Simulation summary

r2SCAN run on Cl substituting for Co at the coincidence interface of B20 CoSi(001) with Ru(0001), solute coverage 1 atom per 0.96 nm², 5:15 coincidence cell, 11.6° rotation, Ru strained 2.5% and -1.4% (remark: this method missed its lab check; an idealized interface, with no sites tried inside the Ru; r2SCAN probably overstates its magnetism; may not be fully relaxed; the host has moments that may be an artifact; the interface was relaxed in a higher electronic state; the conductor would break within itself first) finished: change in Griffith work of interfacial separation per solute atom (Rice-Wang, negative if embrittling), solute on the ruthenium fracture surface = -5.09 eV, change in the Griffith work of interfacial separation due to the solute (solute on the Ru fracture surface) = -0.85 J m⁻²
HSE06 (relaxed in HSE06) run on F occupying the oxygen site in underdense a-InGaZnO4 (ρ = 4.75 g cm⁻³), O site, original bond lengths 1.82 Å (Ga), 2.15 Å (In), 2.16 Å (In) (remark: a learned potential made the glass; not checked against measurements; one site in one model) finished: Fermi level, counted upwards from the conduction band minimum, at which the ion takes two electrons and parts into a neutral O vacancy and a distant ion (charge +1) = 0.13 eV
DD-r2SCAN run on C (Fd-3m), Be on C's site next to Si on C's site, in its lowest form at each charge finished: trap level E_t − E_v (0/-) = 3.95 eV, pressure coefficient of ε(0/-1) − E_V = 17 meV/GPa, d(E_C − E_T)/dp, 0/-1 level = -12 meV/GPa
r2SCAN run on TiAlN2 (I41/amd), Br trapped at a vacancy of Al, Br next to 6 N and 3 Ti and 1 Al, one Ti atom moved from its own site to a site of Al, including the vacancy's formation, Br taken from Br2 gas, removed Al referred to the pure element (remark: not checked against measurements) finished: heat of solution without zero-point correction = 8.83 eV, ZPE-corrected solution energy = 8.87 eV
r2SCAN ΔSCF on r2SCAN+rVV10 geometries run on α-cristobalite-type SiO2(101) with a surface chlorine concentration of 4.9 × 10¹⁸ atoms m⁻², C atom (in C2H6Ga; bonded to 3 H and Ga; one of 2 alike) of reacted GaMe3 (split into C2H6ClGa (with Cl from the slab, with no bond to the surface) and CH3 (on Si)), adsorbate coverage of 0.61 per nm² (remark: not checked against measurements; other products may be lower) finished: ΔE_B(C 1s) relative to gas-phase TMGa (C bound to 3 H and Ga) = -0.04 eV, ΔE_IS(C 1s) vs. C bonded to 3 H and Ga in gaseous GaMe3 = 0.75 eV, final-state (screening) contribution to the C 1s core-level shift relative to C bonded to 3 H and Ga in gaseous GaMe3 = -0.79 eV
PBEsol run on polar orthorhombic (Pca21) ZrO2 with Sc on 12.5% of the cation sites and compensating vacancies on 3.12% of the O sites, (111) film at 0% biaxial strain, one quasi-random Zr28Sc4O62 cell (remark: not checked against measurements) finished: average clamped static dielectric constant = 32.6, κ along the surface normal of the film (static, fixed strain) = 31.8, ⟨ε_∞⟩ = 5.39, clamped static relative permittivity along a (long axis) = 22.7, low-frequency dielectric constant along [010], clamped cell = 29.0, static dielectric constant along the polar c axis at fixed strain = 46.1
r2SCAN run on a-In-Zn-O (cation ratio In:Zn = 1:1), H on metal at an O vacancy holding one H (charge +1) (remark: such values missed their lab check, which had only other elements; a learned potential made the glass; some sites aren't minima in HSE06; some sites include a lasting rearrangement of the glass) finished: magnitude of the ²H quadrupole coupling constant C_Q (e²qQ/h), mean of 6 sites bonded to 1 In and 1 Zn = 0.048 MHz, magnitude of the ²H quadrupole coupling constant C_Q (e²qQ/h), mean of 3 sites bonded to 1 In and 2 Zn = 0.041 MHz
RPBE-D3//r2SCAN+rVV10 run on acetic acid adsorbed on hydroxylated monoclinic ZrO2(001), with 7.5 bridging OH per nm², coverage 0.93 per nm², reacted: split into C2H3O2 (on Zr) and H (on O), 1 O-H bond opened (remark: not checked against measurements; other products may be lower) finished: reactive adsorption energy from the gas (negative if exothermic) = -1.12 eV